DFT results

| crystal | theory | shortest distance to an C atom at the most stable adsorption site [Å] | elevation above the unadsorbed surface's outermost atom at the energetically lowest site [Å] | atoms-in-molecules (AIM) charge at the lowest-energy site [e] | adatom spin moment magnitude (Hirshfeld) at the preferred adsorption site [μ_B] |
|---|---|---|---|---|---|
| a single Ir adatom on graphene under 1.5% of biaxial tension | r2SCAN+rVV10 | 2.06 | 2.10 | 0.12 | 1.02 |